Zn5Co5La2 in Pmmm / r²SCAN / mean Bader charge on lanthanum atoms: 1.39 e / mean Bader charge on cobalt atoms: -0.32 e / mean Bader charge on zinc atoms: -0.24 e